Cu<sub>3</sub>Ga<sub>3</sub>Se<sub>2</sub>Te<sub>4</sub> in C2, Ni atom occupying a Cu lattice site (Ni<sub>Cu</sub>) (site 1 of 3), 1 of 6 replaced by r²SCAN+rVV10 → computed maximum bandgap in the neighbourhood of the Fermi energy 0.303 eV, computed energy gap between occupied and unoccupied states 0.303 eV
NiTi<sub>3</sub> in Pm-3n, Co atom occupying a Ni lattice site (Co<sub>Ni</sub>), 1 of 8 replaced by BEEF-vdW → energy of substitution 0.2 eV